Relaxed structures from a DFT study of an O vacancy near the interface of amorphous La2O3 on amorphous HfO2

They can include metastable forms and reference structures, such as a clean host or a free molecule. Learned potentials proposed many of the starting structures, and made any amorphous part.

A periodic cell (Hf80La72O267, charge -1, net moment 1 μB), relaxed in HSE06:
419
Lattice="11 11 0 -11 11 0 0 0 24.8596" pbc="T T T"
La -9.037 9.198 0.096
La 1.986 9.226 0.079
O 4.436 6.178 0.279
Hf -1.393 7.131 0.313
La 1.224 15.715 0.255
O 4.424 17.157 0.307
Hf -1.311 18.145 0.331
O -2.716 13.189 0.362
O 8.273 13.18 0.358
La 1.128 4.754 0.469
O 0.5 7.533 0.802
La -3.39 10.53 0.936
La 7.569 10.575 0.864
O -10.289 10.844 0.892
O 0.751 10.901 0.863
O 0.604 18.374 0.859
La -6.559 12.921 1.121
La 4.392 12.937 1.095
La -3.41 15.38 1.448
O -2.112 19.591 1.375
O 0.278 2.949 1.532
La -3.423 4.34 1.46
O -2.202 8.489 1.473
O 5.922 8.624 1.525
O 0.319 14.078 1.458
O -1.458 5.569 1.613
O -5.117 8.577 1.589
O -1.546 16.711 1.743
O 2.884 8.545 2.035
O -8.121 8.636 2.047
O -4.933 11.576 2.321
O 6.021 11.625 2.254
O 3.832 14.743 2.4
O -6.893 14.698 2.471
La 4.024 5.954 2.741
O 1.493 5.629 2.89
O -4.622 16.783 2.922
La 4.046 16.946 2.876
La -10.182 11.756 3.003
La 0.784 11.752 2.984
O -4.599 5.694 3.064
La 0.775 7.862 3.193
La 4.592 9.758 3.191
O -7.704 11.845 3.169
O 3.273 11.773 3.156
La -6.44 9.762 3.257
La -3.223 18.716 3.317
La 0.849 18.955 3.33
O -1.528 11.198 3.397
O -2.856 3.435 3.511
La -3.321 7.675 3.452
O 9.589 11.199 3.544
O -2.866 14.527 3.548
La -0.44 4.165 3.61
La -0.31 15.284 3.639
O 1.628 16.843 3.673
La 7.584 12.172 4.037
La -3.409 12.308 4.036
O -1.223 7.761 4.417
O 6.762 9.528 4.424
O 1.086 9.907 4.37
O -1.206 18.845 4.423
O 1.021 2.594 4.517
O -4.457 9.299 4.539
O -9.851 9.978 4.506
O 1.033 13.552 4.489
La 3.525 13.71 4.547
La -7.517 13.763 4.569
O 4.133 5.06 4.98
O -7.169 8.116 4.978
O 4.007 8.332 5.037
O 4.291 15.909 5.035
La -4.49 15.619 5.107
La -4.382 4.491 5.254
O 5.828 13.251 5.287
O -5.205 13.347 5.416
O -3.66 17.71 5.516
La -1.095 10.004 5.618
La 9.865 10.021 5.695
O -0.963 4.332 5.825
O -3.664 6.621 5.826
O -0.711 15.443 5.814
La 2.716 10.387 6.141
O -2.568 11.766 6.167
O 8.503 11.902 6.228
La -8.374 10.419 6.288
La 2.567 17.323 6.349
La 2.83 6.543 6.508
O 0.754 7.504 6.497
La -5.371 8.16 6.541
La 6.078 8.449 6.481
La -1.343 6.506 6.612
La -1.491 17.488 6.604
O 0.603 18.575 6.607
O -8.239 12.852 6.713
O 2.868 12.91 6.719
La 0.456 2.622 6.875
La 0.555 13.613 6.877
O -5.947 10.417 7.126
O 5.093 10.503 7.119
O 0.623 10.773 7.052
O -10.458 10.717 7.219
O 8.497 8.767 7.406
La -4.381 12.14 7.419
La 6.616 12.244 7.449
O -1.782 8.781 7.618
O 1.662 4.487 7.661
O 1.727 15.473 7.691
O 3.017 8.715 7.78
O -7.915 8.603 7.857
O 4.282 16.788 7.882
O 4.314 5.649 8.034
O 6.482 14.512 8.016
La -7.281 14.399 8.31
La 3.899 14.447 8.296
La 0.637 8.868 8.493
La 0.741 19.717 8.595
O -1.373 5.933 8.907
O -1.337 17.146 8.956
O -5.074 8.031 9.087
O 5.873 8.137 9.123
O 0.5 2.313 9.287
La 4.342 9.946 9.326
O 0.502 13.238 9.262
La -6.547 9.954 9.386
O -3.899 10.964 9.521
O 7.437 11.238 9.536
La -3.27 4.797 9.591
O -6.657 12.342 9.571
O 4.476 12.334 9.585
La -2.915 8.925 9.658
La 8.025 8.896 9.653
La -3.095 15.786 9.685
La 0.582 4.915 9.898
La 0.602 15.887 9.944
O 1.756 7.057 10
O -8.853 10.242 10.03
O 2.114 10.271 10.002
La 4.026 17.632 9.953
La 4.056 6.572 10.055
La -1.356 12.105 10.144
O 1.757 18.055 10.084
La 9.69 11.967 10.18
O -0.79 20.619 10.247
O -0.758 9.701 10.304
O 2.834 3.975 10.418
O 2.856 14.93 10.399
O -1.854 3.361 10.557
La -8.899 12.361 10.715
La 2.103 12.384 10.719
O -1.438 14.651 10.683
O -5.083 15.133 11.13
O 5.896 15.078 11.147
La -4.935 12.791 11.2
La 6.105 12.766 11.3
O -7.037 8.574 11.574
O 3.929 8.557 11.581
La 1.345 8.808 11.721
O -3.139 5.928 11.771
O -3.15 16.968 11.794
La 1.38 19.822 11.79
O 8.339 12.184 12.135
O -2.68 12.251 12.062
O 0.068 1.312 12.215
O 0.08 12.35 12.213
O 7.665 9.53 12.345
O -3.318 9.551 12.324
O 4.438 16.893 12.335
O 0.896 4.662 12.416
O 4.397 5.875 12.382
O -0.222 7.136 12.361
O 3.836 12.645 12.381
O -7.196 12.655 12.381
O -0.187 18.16 12.417
O 0.976 15.698 12.455
La 3.103 3.902 12.785
Hf -4.625 5.138 12.837
La 3.159 14.926 12.763
Hf -4.638 16.138 12.837
La -1.391 3.228 12.867
La -1.326 14.269 12.931
La -2.339 7.685 13.115
La -2.323 18.675 13.133
O -8.97 10.705 13.233
O 2.028 10.702 13.211
Hf -6.731 7.697 13.331
Hf 4.224 7.694 13.349
O -3.774 14.341 13.378
O 7.205 14.308 13.371
O 2.216 7.477 13.569
Hf -2.97 11.03 13.567
Hf 8.035 10.978 13.624
O -4.977 11.785 13.579
O 6.016 11.765 13.602
O 2.266 18.487 13.594
O -4.75 7.188 13.688
O 6.223 7.188 13.698
Hf 0.717 6.173 13.804
Hf 0.766 17.186 13.843
Hf -7.129 11.374 13.996
Hf 3.856 11.368 13.999
Hf 0.4 0.572 14.129
O -1.151 9.886 14.121
O 9.86 9.89 14.138
Hf 0.391 11.553 14.097
O -6.587 9.439 14.427
O 4.4 9.436 14.433
O -1.447 12.485 14.522
O -5.789 15.365 14.492
O 5.214 15.366 14.486
O -1.422 1.518 14.552
O 1.329 2.279 14.604
O 1.29 13.266 14.624
O -0.421 4.567 14.723
O -0.397 15.592 14.747
O 2.373 5.026 14.878
O -3.104 5.832 14.861
Hf -4.712 13.468 14.947
O 2.395 16.016 14.897
O -3.089 16.86 14.883
O -0.698 7.246 15.031
Hf 6.279 13.453 14.962
O -6.802 12.978 15.083
O 4.185 12.981 15.082
O -0.672 18.259 15.066
O -6.532 7.051 15.486
O 4.441 7.052 15.492
O -3.352 8.942 15.47
O 7.657 8.952 15.464
O -3.527 11.754 15.658
O 7.484 11.762 15.67
Hf -4.44 7.112 15.768
Hf 6.541 7.12 15.757
O -8.283 10.867 15.915
O 2.713 10.867 15.91
Hf 1.116 3.703 15.955
Hf 1.124 14.694 15.971
O -2.945 3.298 16.074
Hf 4.111 4.89 16.12
Hf -1.286 8.95 16.06
O -2.943 14.282 16.065
Hf 4.12 15.882 16.126
Hf -1.271 19.96 16.082
Hf -1.599 5.46 16.158
O -0.026 11.007 16.179
O 10.983 11.011 16.195
Hf -1.578 16.501 16.172
Hf -7.051 9.099 16.417
Hf 3.942 9.102 16.422
O -5.885 11.001 16.5
O 5.118 11.01 16.494
Hf -1.736 12.441 16.636
Hf 9.272 12.453 16.671
O 2.901 3.424 16.858
O 0.405 5.656 16.894
O -5.546 14.018 16.878
O 5.447 14.02 16.873
O 2.904 14.418 16.875
O 0.422 16.657 16.908
Hf -4.169 10.247 17.035
Hf 6.831 10.251 17.037
O -2.295 7.196 17.071
O -2.264 18.225 17.097
O -0.311 2.898 17.164
O -5.068 5.566 17.214
O -5.251 8.441 17.234
O 2.221 8.372 17.193
O 5.75 8.448 17.219
Hf -7.225 12.525 17.173
Hf 3.765 12.518 17.172
O -0.315 13.879 17.169
O -5.078 16.572 17.209
O 2.23 19.373 17.2
O 8.825 10.447 17.439
O -2.174 10.453 17.436
Hf 1.437 10.344 17.55
O 3.342 6.031 17.646
Hf -9.545 10.355 17.566
O 3.351 17.035 17.645
O -0.163 8.95 17.737
O -0.144 19.962 17.761
Hf -3.88 14.65 17.86
Hf 7.108 14.662 17.864
O -2.248 4.886 18.047
O -9.143 12.38 18.05
O -2.254 15.901 18.039
O 1.845 12.366 18.051
O -3.069 12.821 18.213
O 7.9 12.821 18.214
Hf 1.431 6.594 18.309
O -7.514 10.312 18.276
O 3.482 10.313 18.263
Hf 1.445 17.6 18.314
O 1.425 4.511 19.016
Hf 4.832 6.24 18.974
Hf -6.159 6.252 18.975
O -4.757 10.315 18.987
O 6.247 10.305 18.985
O 1.427 15.505 19.018
O -0.885 1.061 19.123
O -6.383 12.689 19.148
O 4.62 12.685 19.14
Hf 0.579 2.635 19.174
Hf -2.114 6.523 19.193
O -2.529 8.505 19.238
O -0.871 12.037 19.195
Hf 0.567 13.624 19.17
Hf -2.112 17.534 19.194
O 8.478 8.517 19.256
Hf -1.148 10.001 19.34
Hf 9.857 10.024 19.335
O -4.153 6.52 19.635
O -0.146 6.959 19.649
O -10.066 10.33 19.584
O 0.933 10.277 19.565
O -4.153 17.517 19.639
O -0.14 17.953 19.655
O 4.454 15.558 19.842
O 4.441 4.554 19.857
Hf 4.469 10.789 19.936
O -3.979 14.409 19.863
O 7.031 14.428 19.867
Hf -6.529 10.797 19.951
O 2.712 6.642 20.087
O -6.216 7.931 20.104
O 4.778 7.935 20.078
O 2.719 17.637 20.096
Hf -4.32 8.633 20.155
Hf 6.679 8.621 20.157
O -1.048 3.301 20.324
O -1.066 14.308 20.309
Hf -2.559 12.85 20.358
Hf 8.449 12.869 20.354
Hf 2.43 4.678 20.838
O -2.539 10.742 20.793
O 8.497 10.77 20.797
O 1.723 13.61 20.841
Hf -5.745 13.842 20.805
Hf 5.264 13.843 20.787
Hf 2.433 15.672 20.828
O 1.716 2.619 20.856
O -7.839 9.646 21.163
O 3.156 9.653 21.153
O -0.645 20.121 21.242
O -1.936 5.873 21.291
O -0.661 9.127 21.262
O -1.931 16.867 21.29
O -5.262 9.964 21.413
O 5.734 9.956 21.395
O 0.642 5.215 21.508
Hf 1.227 9.945 21.476
Hf -9.763 9.953 21.485
O 0.647 16.21 21.512
O 4.125 12.059 21.647
O 6.711 12.686 21.636
O -6.875 12.06 21.662
O -4.291 12.684 21.652
Hf 3.612 7.65 21.84
O -3.456 7.953 21.809
O 7.574 7.951 21.805
Hf -0.185 7.025 21.945
Hf -7.39 7.644 21.856
Hf -0.176 18.026 21.926
O 3.736 14.501 22.027
O -7.282 14.494 22.055
Hf -0.872 4.042 22.295
Hf -0.896 15.041 22.261
O -4.899 15.245 22.3
O 6.122 15.243 22.306
O -1.913 2.209 22.413
O 1.538 8.131 22.434
O -1.903 13.191 22.412
O 1.543 19.122 22.427
Hf -3.645 5.951 22.499
Hf -2.453 9.578 22.549
Hf 8.589 9.572 22.53
Hf -3.653 16.943 22.486
O 3.006 5.849 22.57
O 2.987 16.838 22.599
O -5.628 6.681 22.703
O 5.385 6.703 22.677
O -9.899 11.436 22.711
O 1.098 11.441 22.688
Hf 2.483 13.013 22.813
Hf -8.536 13.039 22.861
Hf -6.004 10.722 23.131
Hf 5.002 10.721 23.11
O -1.343 8.064 23.346
O 0.64 3.118 23.387
O -2.603 4.407 23.422
O 0.648 14.13 23.351
O -2.612 15.393 23.4
O -1.264 19.1 23.361
Hf -3.741 13.569 23.496
Hf 7.267 13.578 23.481
Hf 4.487 4.76 23.631
O 4.116 8.832 23.638
Hf 4.516 15.771 23.618
O -0.38 5.761 23.667
O -6.892 8.827 23.656
O -0.397 16.749 23.66
O 6.7 9.455 23.809
O -4.305 9.438 23.851
O -1.907 10.72 23.995
O 9.07 10.759 23.952
O -7.625 11.599 24.135
O 3.376 11.579 24.118
O -4.929 11.976 24.219
O 6.057 11.995 24.191
O 3.062 3.431 24.439
O 3.08 14.389 24.372
O -3.569 17.636 24.424
O -3.596 6.626 24.452
La -0.518 1.437 24.593
Hf 5.701 7.757 24.618
La -0.528 12.459 24.577
Hf -5.328 7.75 24.665
O -5.131 14.629 24.752
O 5.86 14.629 24.768

A periodic cell (Hf80La72O267, charge -2), relaxed in HSE06:
419
Lattice="11 11 0 -11 11 0 0 0 24.8596" pbc="T T T"
La 1.947 9.248 0.054
La -9.049 9.17 0.167
O 4.412 6.186 0.285
Hf -1.404 7.139 0.294
O 8.261 13.217 0.349
O 4.473 17.165 0.281
Hf -1.355 18.176 0.331
O -2.743 13.192 0.361
La 1.168 15.777 0.365
La 1.118 4.78 0.452
O 0.491 7.525 0.8
La -3.43 10.566 0.898
La 7.583 10.6 0.889
O -10.266 10.888 0.85
O 0.712 10.888 0.886
O 0.49 18.541 0.904
La -6.569 12.925 1.114
La 4.475 12.958 1.123
La -3.51 4.398 1.428
O -2.227 8.519 1.424
La -3.399 15.382 1.436
O -2.251 19.58 1.357
O 0.278 2.971 1.508
O 5.857 8.613 1.549
O -5.141 8.653 1.529
O 0.265 13.954 1.524
O -1.487 5.574 1.582
O -1.496 16.668 1.688
O 2.842 8.608 2.016
O -8.111 8.505 2.099
O -4.931 11.587 2.343
O 6.033 11.588 2.294
O -6.868 14.688 2.48
O 1.759 16.42 2.476
O 4.62 14.654 2.611
La 4.015 16.956 2.708
La 4.037 5.92 2.77
O 1.496 5.627 2.882
O -4.606 16.767 2.948
O -4.564 5.881 2.991
La -10.216 11.741 2.975
La 0.797 11.749 2.999
O -7.729 11.834 3.087
O 3.272 11.875 3.141
La 0.812 7.86 3.191
La -6.495 9.759 3.243
La 4.554 9.771 3.185
La 7.716 7.758 3.324
La -3.294 7.772 3.423
O -1.501 11.138 3.449
O 9.484 11.315 3.444
O -2.926 3.513 3.488
O -2.835 14.522 3.531
La 0.877 18.751 3.505
La -0.444 4.154 3.582
La -0.255 15.229 3.568
La -3.374 12.294 4.039
La 7.544 12.276 4.063
O -1.211 7.764 4.418
O 6.669 9.508 4.44
O 1.146 9.898 4.389
O -9.904 9.962 4.448
O -1.261 19.032 4.382
O 1.026 2.57 4.484
O -4.608 9.218 4.548
O 1.015 13.558 4.578
La -7.502 13.706 4.57
La 3.53 13.747 4.583
La -4.525 4.616 4.998
O 4.134 5.011 4.989
O 3.956 8.283 5.006
O 4.063 16.084 4.975
O 0.544 16.847 4.967
O -7.392 8.208 5.059
La -4.421 15.576 5.097
O -5.173 13.307 5.401
O 5.808 13.405 5.49
O -3.594 17.664 5.549
La -1.057 9.952 5.633
La 9.862 10.095 5.678
O -0.907 4.317 5.794
O -3.702 6.579 5.839
O -2.667 11.555 6.139
La 2.764 10.271 6.171
O 8.558 12.009 6.205
La -8.467 10.245 6.295
La 2.807 6.441 6.513
O 0.753 7.481 6.5
La -5.465 8.124 6.536
La 6.047 8.378 6.484
La 2.48 17.261 6.468
La -1.371 17.662 6.479
La -1.361 6.454 6.594
O 0.641 18.95 6.65
O -8.228 12.793 6.676
O 2.924 12.816 6.728
La 0.464 2.536 6.848
La 0.659 13.347 7.004
O -5.99 10.357 7.147
O 5.093 10.424 7.139
O 0.655 10.774 7.086
O -10.494 10.821 7.226
O 8.407 8.867 7.267
La -4.415 12.099 7.407
La 6.676 12.115 7.484
O -1.736 8.728 7.632
O 1.669 4.446 7.654
O 1.649 15.392 7.739
O 3.057 8.596 7.801
O 4.344 5.567 8.021
O -7.808 8.412 7.994
O 4.356 16.561 7.955
La -7.301 14.327 8.301
La 3.95 14.301 8.389
La 0.652 8.79 8.51
O 6.443 14.062 8.716
La 0.763 19.737 8.709
O -1.4 5.892 8.881
O -1.599 17.578 8.892
O -5.044 7.981 9.094
O 5.917 8.017 9.107
O 0.51 2.292 9.29
O 0.552 13.134 9.331
La 4.374 9.832 9.375
La -6.509 9.93 9.42
La 8.121 8.696 9.537
O -3.866 10.937 9.504
O 7.459 11.152 9.526
La -2.897 8.88 9.625
O -6.642 12.318 9.584
La -3.068 15.805 9.605
La -3.283 4.787 9.685
O 4.359 12.176 9.675
La 0.535 4.827 9.885
La 0.672 15.773 9.949
La 4.035 17.619 9.927
La 4.028 6.478 10.042
O 1.725 7.003 10.006
O -8.819 10.226 10.028
O 2.126 10.164 10.005
O 1.733 17.966 10.076
La 9.645 11.931 10.18
La -1.378 12.067 10.159
O -0.759 9.691 10.307
O -0.783 20.647 10.274
O 2.832 3.944 10.431
O 2.835 14.842 10.424
O -1.742 3.442 10.597
O -1.432 14.684 10.642
La -8.919 12.344 10.725
La 2.117 12.252 10.822
O -5.048 15.159 11.077
La -4.945 12.821 11.193
La 6.099 12.795 11.176
O 5.846 15.098 11.269
O 3.929 8.495 11.564
O -7.055 8.573 11.591
La 1.347 8.753 11.725
O -3.153 5.945 11.79
O -3.113 16.95 11.781
La 1.403 19.813 11.831
O 8.315 12.215 12.113
O -2.697 12.269 12.059
O 0.062 1.286 12.227
O 0.036 12.338 12.231
O -3.324 9.571 12.334
O 0.888 4.656 12.436
O 4.394 5.842 12.38
O -0.239 7.126 12.382
O 7.662 9.537 12.374
O -7.206 12.651 12.383
O 3.858 12.66 12.407
O 4.423 16.912 12.368
O -0.169 18.179 12.431
O 0.981 15.692 12.462
La 3.08 3.887 12.805
La 3.189 14.918 12.778
Hf -4.625 16.141 12.806
La -1.37 3.227 12.884
Hf -4.62 5.155 12.903
La -1.335 14.281 12.915
La -2.348 7.706 13.123
La -2.323 18.689 13.119
O -8.972 10.7 13.242
O 2.034 10.733 13.167
Hf -6.734 7.699 13.348
Hf 4.227 7.666 13.342
O -3.784 14.343 13.36
O 7.244 14.339 13.424
O 2.214 7.458 13.577
Hf -2.978 11.049 13.571
Hf 8.016 11.004 13.607
O -4.985 11.8 13.582
O 6.02 11.777 13.614
O 2.26 18.5 13.628
O -4.753 7.216 13.715
O 6.226 7.178 13.68
Hf 0.704 6.165 13.823
Hf 0.766 17.18 13.851
Hf -7.131 11.38 14.004
Hf 3.88 11.375 14.005
Hf 0.389 0.562 14.139
O -1.156 9.895 14.127
Hf 0.391 11.554 14.103
O 9.859 9.89 14.151
O -6.589 9.45 14.439
O 4.381 9.42 14.411
O -1.448 12.502 14.524
O -5.782 15.374 14.486
O 5.208 15.37 14.512
O -1.433 1.507 14.558
O 1.307 2.285 14.61
O 1.292 13.267 14.625
O -0.432 4.568 14.739
O -0.402 15.586 14.744
O 2.364 5.021 14.889
O -3.123 5.837 14.867
Hf -4.724 13.485 14.943
O 2.393 16.02 14.908
O -3.088 16.863 14.877
O -0.715 7.252 15.041
Hf 6.284 13.461 14.964
O -6.819 12.999 15.077
O 4.18 12.989 15.092
O -0.68 18.255 15.068
O 4.442 7.044 15.481
O -6.535 7.061 15.506
O 7.643 8.949 15.47
O -3.36 8.963 15.476
Hf 6.54 7.115 15.75
O -3.532 11.772 15.654
O 7.474 11.775 15.687
Hf -4.439 7.132 15.792
O -8.295 10.877 15.916
O 2.693 10.858 15.888
Hf 1.106 3.705 15.969
Hf 1.123 14.692 15.973
O -2.934 3.315 16.093
Hf 4.112 4.884 16.12
Hf -1.299 8.96 16.06
O -2.953 14.3 16.06
Hf 4.113 15.891 16.145
Hf -1.286 19.953 16.082
O -0.026 0.024 16.211
Hf -1.622 5.451 16.166
O -0.037 11.019 16.181
Hf -1.585 16.495 16.171
Hf -7.058 9.108 16.423
Hf 3.932 9.098 16.405
O -5.895 11.022 16.49
O 5.101 10.996 16.465
Hf -1.742 12.457 16.637
Hf 9.266 12.45 16.675
O 2.892 3.426 16.867
O 0.387 5.662 16.893
O -5.559 14.031 16.871
O 5.448 14.018 16.884
O 2.902 14.425 16.887
O 0.418 16.661 16.904
Hf 6.818 10.249 17.03
Hf -4.179 10.273 17.038
O -2.329 7.197 17.065
O -2.279 18.221 17.093
O -0.322 2.901 17.175
O -5.079 5.574 17.238
O 2.213 8.377 17.191
O 5.733 8.444 17.214
O -5.254 8.466 17.243
Hf -7.24 12.533 17.173
Hf 3.761 12.52 17.172
O -0.327 13.897 17.166
O -5.082 16.575 17.206
O 2.221 19.381 17.203
O 8.812 10.446 17.442
O -2.182 10.468 17.431
Hf 1.431 10.352 17.541
O 3.336 6.035 17.634
Hf -9.558 10.357 17.571
O -0.174 8.96 17.734
O 3.339 17.044 17.657
O -0.156 19.962 17.758
Hf -3.893 14.663 17.857
Hf 7.103 14.663 17.876
O 1.834 12.379 18.033
O -2.26 15.901 18.042
O -2.26 4.898 18.062
O -9.154 12.383 18.058
O 3.475 10.332 18.25
O -3.09 12.83 18.204
O 7.902 12.826 18.224
Hf 1.423 6.597 18.302
O -7.521 10.323 18.269
Hf 1.428 17.608 18.318
O 1.417 4.52 19.008
Hf -6.178 6.25 18.994
Hf 4.821 6.256 18.967
O -4.767 10.341 18.986
O 6.231 10.309 18.975
O 1.41 15.517 19.024
O -0.886 1.057 19.14
O -6.394 12.703 19.14
O 4.609 12.689 19.137
Hf 0.567 2.642 19.176
Hf -2.127 6.545 19.19
O -2.55 8.526 19.222
O -0.889 12.059 19.176
Hf 0.561 13.634 19.174
Hf -2.124 17.534 19.199
O 8.468 8.516 19.254
Hf -1.161 10.023 19.328
Hf 9.848 10.02 19.34
O -0.157 6.972 19.634
O -10.073 10.315 19.587
O 0.92 10.309 19.554
O -4.168 17.528 19.63
O -4.168 6.523 19.667
O -0.154 17.962 19.654
O 4.434 4.568 19.849
Hf -6.546 10.812 19.947
Hf 4.458 10.796 19.936
O -3.988 14.422 19.86
O 7.012 14.422 19.873
O 4.421 15.554 19.853
O 2.707 6.652 20.074
O 4.769 7.947 20.077
O -6.238 7.955 20.082
Hf -4.339 8.649 20.148
O 2.707 17.645 20.098
Hf 6.67 8.631 20.155
O -1.063 3.312 20.312
O -1.068 14.318 20.316
Hf -2.569 12.87 20.358
Hf 8.437 12.868 20.355
Hf 2.422 4.692 20.832
O -2.543 10.764 20.784
O 8.469 10.769 20.787
O 1.712 13.613 20.841
Hf 5.24 13.845 20.799
Hf -5.757 13.856 20.8
Hf 2.41 15.678 20.84
O 1.71 2.64 20.851
O 3.142 9.658 21.133
O -0.667 9.14 21.237
O -7.856 9.667 21.167
O -1.941 5.894 21.27
O -1.951 16.877 21.288
O -0.665 20.139 21.251
O -5.284 9.974 21.401
O 5.723 9.966 21.398
O 0.632 5.232 21.493
Hf -9.782 9.966 21.501
Hf 1.218 9.959 21.463
O 0.63 16.226 21.52
O -6.888 12.079 21.648
O 4.115 12.066 21.647
O -4.308 12.693 21.646
O 6.698 12.687 21.643
Hf 3.604 7.662 21.838
O -3.451 7.975 21.792
O 7.55 7.959 21.806
Hf -0.195 7.041 21.931
Hf -7.408 7.665 21.85
Hf -0.202 18.043 21.943
O -7.288 14.511 22.052
O 3.703 14.498 22.052
Hf -0.883 4.057 22.276
Hf -0.895 15.05 22.277
O -4.904 15.255 22.294
O 6.083 15.27 22.258
O -1.909 2.213 22.402
Hf -3.671 5.962 22.445
O 1.528 8.143 22.416
O -1.927 13.209 22.405
O 1.524 19.138 22.442
Hf -2.448 9.597 22.535
Hf 8.551 9.591 22.538
Hf -3.666 16.953 22.494
O 2.99 5.862 22.564
O 2.979 16.856 22.59
O -5.642 6.718 22.666
O 5.366 6.71 22.681
O 1.096 11.43 22.704
O -9.921 11.478 22.686
Hf 2.457 13.031 22.856
Hf -8.55 13.061 22.857
Hf -6.029 10.74 23.115
Hf 4.99 10.738 23.116
O -1.321 8.102 23.338
O 0.634 14.109 23.343
O 0.631 3.147 23.376
O -2.631 4.418 23.365
O -2.619 15.402 23.414
O -1.307 19.124 23.36
Hf -3.754 13.584 23.487
Hf 7.268 13.584 23.473
Hf 4.477 4.776 23.634
O -0.404 5.778 23.645
O 4.098 8.845 23.63
Hf 4.492 15.779 23.599
O -6.904 8.846 23.652
O -0.43 16.796 23.654
O -4.306 9.464 23.809
O 6.682 9.465 23.822
O 9.052 10.786 23.948
O -1.924 10.748 23.978
O -7.636 11.626 24.114
O 3.366 11.594 24.119
O -4.949 11.987 24.212
O 6.054 12 24.21
O 3.052 3.452 24.439
O -3.593 6.644 24.4
O 3.081 14.431 24.445
O -3.607 17.633 24.43
La -0.525 1.465 24.581
Hf -5.31 7.785 24.622
Hf 5.676 7.771 24.628
La -0.537 12.467 24.598
O -5.139 14.645 24.746
O 5.866 14.64 24.696
